Computed values

Measurements on WS2 (R3m) find an optical gap of 2.07 eV (3R). When rhombohedral tungsten disulfide is calculated with LDA+SOC, the computed E_gap is 0.86 eV.
When a 2D sheet of Cu2SO is calculated with GGA-PBEsol, the computed E_gap is 0.00 eV.
We ran HSE06@PBE on the Sn2MgBr6(10-10) surface in No. 162 (film thickness 18.2 Å) and found that its computed E_gap is 2.64 eV.
We ran GGA-PBE on the ZnIrHfCa(110) surface in No. 216 (film thickness 7.0 Å) and found that its computed E_gap is 0.00 eV.
When a sheet of Cd2SbPS6 in Cm (2 layers) is calculated with HSEsol, the computed E_gap is 2.24 eV.
As measured, bulk CuCl (F-43m) has a band gap of 3.31 eV. We ran HSE on the wurtzite copper(I) chloride(11-20) surface in No. 186 (film thickness 5.6 Å) and found that its computed E_gap is 3.70 eV.
When a 2D sheet of In2Sb4Se6Te3 is calculated with HSE, the computed E_gap is 0.67 eV.
When TlRbO in No. 129 is calculated with GGA-PBEsol, the computed E_gap is 0.69 eV.
We ran PBEsol+D3 on a 2D sheet of Mg2H2O3 in No. 164 (1L) and found that its computed E_gap is 2.80 eV.
When the (11-20) surface of MgIn2N2 in R-3m (6.7 Å film) is calculated with GGA-PBE, the computed E_gap is 0.00 eV.
As measured, TaGe2 (P6222) has a band gap of 0 eV (C40, a metal, no gap). We ran revPBE on CrSi2-type tantalum digermanide and found that its computed E_gap is 0.00 eV.
Measurements on bulk NbPS (Immm) find a band gap of 0 eV (a metal, no gap). When the NbPS(001) surface in No. 71 (film thickness 17.9 Å) is calculated with LDA (VWN), the computed E_gap is 0.00 eV.
We ran PBE0 on Ga6As3PN2 in No. 1 and found that its computed E_gap is 2.54 eV.
We ran GGA-PBE on a (001) thin film of nickel monosilicide (approximately 8 Å thick, with Al on the outermost Si sites) and found that its computed E_gap is 0.00 eV.
We ran LDA on a 2D sheet of LuYCl6 in No. 5 (4L) and found that its computed E_gap is 4.56 eV.
We ran LDA on Ge2NI in No. 31 and found that its computed E_gap is 0.66 eV.
We ran LDA on ordered In0.75Ga0.25N in No. 8 (remark: doubtful: so small a gap may close between the k-points) and found that its computed E_gap is 0.07 eV.
When ordered In0.5Ga0.5P0.5As0.5 in No. 25 is calculated with PBE0@PBE, the computed E_gap is 1.62 eV.
When a (11-20) thin film of ordered Hg0.5Cd0.5Se (film thickness ~9 Å) is calculated with r²SCAN+D3(BJ), the computed E_gap is 1.35 eV.
In the lab, CdSe (F-43m) shows a band gap of 1.7 eV (zincblende, 300 K). We ran B3LYP on zinc-blende cadmium selenide in No. 216 and found that its computed E_gap is 1.89 eV.
In the lab, ZrSSe (P-3m1) shows a band gap of 1.46 eV (single crystal, n-type, approximate). We ran GGA-PBE on ZrSSe in No. 164 and found that its computed E_gap is 0.00 eV.
When MgCdZn2O4 in P3m1 is calculated with GGA-PBE, the computed E_gap is 0.53 eV.
We ran GGA-PBE on germanium nitride in No. 220 and found that its computed E_gap is 1.60 eV.
We ran HSE06@PBE on Al5InN6 in No. 8 and found that its computed E_gap is 3.75 eV.